{"compound": "lanthanum magnesium cobalt telluride La2MgCoTe", "space_group": "P4/mmm, No. 123", "method": "r2SCAN+rVV10", "formation energy [eV/atom]": -0.66}
{"compound": "C10H12N2O7", "space_group": "P1, No. 1", "method": "r2SCAN+rVV10", "B0 [GPa]": 21}
{"compound": "Ni2NaAtO6", "space_group": "R3, No. 146", "method": "HSE06 hybrid DFT", "calculated Eg^dir [eV]": 1.71, "calculated E_gap with SO coupling [eV]": 1.60}
{"compound": "calcium lead manganese chloride CaPbMnCl6", "space_group": "P-31c, No. 163", "method": "r2SCAN+U+rVV10", "conduction-band density-of-states effective mass [m_e]": 1.5, "effective conduction band density of states (300 K) [cm⁻³]": 4.6e+19, "splitting between the lowest CB and the next like-spin CB [eV]": 0.15, "hole effective mass [m_e]": 3.0, "valence band DOS mass [m_e]": 3.8, "effective valence band density of states (300 K) [cm⁻³]": 1.9e+20}
{"compound": "In2ZnTe3S", "space_group": "P1, No. 1", "method": "r2SCAN+rVV10", "zz component of the Zn electric-field-gradient tensor in its principal axis system [×10²¹ V/m²]": -1.69, "EFG asymmetry (Zn)": 0.25, "absolute value of eQV_zz/h at the zinc nucleus [MHz]": 4.97, "maximum zinc nuclear quadrupole resonance (NQR) frequency [MHz]": 1.47, "zz component of the S electric-field-gradient tensor in its principal axis system [×10²¹ V/m²]": -9.24, "EFG asymmetry (S)": 0.33}
{"compound": "calcium yttrium copper sulfide CaYCuS3", "space_group": "Pnma, No. 62", "method": "r2SCAN shifted to the HSE06 gap", "calculated blueshift of the absorption onset from the bandgap [eV]": 0.58, "optical absorption edge at 10 μm⁻¹ (direct transitions only) [eV]": 3.95, "direct absorption coefficient at 589 nm [per μm]": 0.00, "ideal solar cell efficiency for a 0.5 μm thick absorber with direct absorption only [%]": 7.0}
{"compound": "intermetallic V6Mo3Cr", "space_group": "P21/m, No. 11", "method": "r2SCAN meta-GGA", "3d-projected electron count per V site in the occupied bands": 3.9, "vanadium 3d band centre (filled states only, Fermi level at zero) [eV]": -1.58, "4d-projected electron count per Mo site in the occupied bands": 5.4, "molybdenum 4d band centre (filled states only, Fermi level at zero) [eV]": -2.22, "3d-projected electron count per Cr site in the occupied bands": 5.1, "chromium 3d band centre (filled states only, Fermi level at zero) [eV]": -1.72}
{"compound": "Hf2Pd3CuAl2", "space_group": "P3m1", "method": "r2SCAN meta-GGA", "small-sphere absorption in water over the 400–700 nm range [μm²/μm³]": 12, "small-sphere absorption in water over the 700–1350 nm range [μm²/μm³]": 8.9}